| Crystal | Functional | Remark | Result |
|---|---|---|---|
| GaSb/In0.1875Al0.8125Sb on In0.1875Al0.8125Sb(001) | HSE06+SOC | - | electron barrier from the first layer into the second 0.717 eV; hole barrier from the first layer into the second 0.461 eV; calculated first layer's gap 0.305 eV; calculated second layer's gap 1.482 eV |
| Re deposited on InGaAs2 (110) | r²SCAN with HSE06 band edges | this method failed a lab check: a barrier's change between two contacts on one III–V crystal; this method failed a lab check: a barrier's change between two nitrides or other such compounds on Si or Ge | electron barrier -0.30 eV; hole barrier 0.82 eV |
| interface between Si0.3Hf0.7O2 and Ge | DFT-r2SCAN | a learned potential made the glass; this method failed its lab check | insulator density 6.655 g/cm³; insulator's optical permittivity 3.374 |
| Ti3Pd5 deposited on AlGaN2 (10-10) | r²SCAN with HSE06 band edges | this method failed its lab check | electron barrier 1.27 eV; hole barrier 2.91 eV |
| Y2Au deposited on AlGaN2 (10-10) | r²SCAN with HSE06 band edges | this method failed its lab check | electron barrier 1.85 eV; hole barrier 2.33 eV |
| Nb5Ge3 (211)/CaF2 (111) junction | r²SCAN+rVV10 | this method failed a lab check: work of separation | work of separation 0.83 J/m² |
| AuGa2 on In2AsP(001) | r²SCAN with HSE06 band edges | this method failed a lab check: a barrier's change between two contacts on one III–V crystal; this method failed a lab check: a barrier's change between two nitrides or other such compounds on Si or Ge | electron barrier 0.13 eV; hole barrier 0.62 eV |
| HfRu (100)/NiSi (001) junction | r²SCAN+rVV10 | - | work of separation 4.61 J/m²; shortest distance across 2.31 Å; contact potential -0.64 eV |
| TaNi2 deposited on 3C-SiC (110) | DFT-r2SCAN | - | interface energy 2.13 J/m² |
| Fm-3m PbSe(110) on R-3m CuAlO2(01-12) | r²SCAN+rVV10 | - | work of separation 0.80 J/m²; shortest distance across 2.63 Å; interface dipole -0.07 eV |
| SiTe2 (01-11)/SrTiO3 (100) interface | r²SCAN+rVV10 with HSE06 band edges | this method failed a lab check: a barrier's change between two metals on one substrate | electron barrier 0.92 eV; hole barrier 2.41 eV |
| Pt2B (0001)/YScO3 (001) junction | r²SCAN+rVV10 | this method failed a lab check: work of separation | work of separation 1.94 J/m² |
| VFeSb (110)/PbZrO3 (001) heterojunction | r²SCAN+rVV10 with HSE06 band edges | - | valence offset (film less substrate) 2.44 eV; conduction offset (film less substrate) 0.35 eV |
| PtSi (011)/Sr3SiO5 (100) junction | r²SCAN+rVV10 | - | shortest distance across 1.74 Å; interface dipole 4.03 eV |
| Mo(110) on Mo2C(111) (ζ-Fe2N structure) | r²SCAN+rVV10 | - | work of separation 4.38 J/m²; work of adhesion (at most twice the metal's surface energy) 4.38 J/m²; contact angle 73 degrees; spacing 1.69 Å |
| monolayer In2Se3-tet stacked on monolayer SnSe2 | r²SCAN+rVV10 | unreliable, as it has next to no gap | binding energy 12.02 meV/Å²; spacing 3.483 Å; interface dipole -0.063 eV |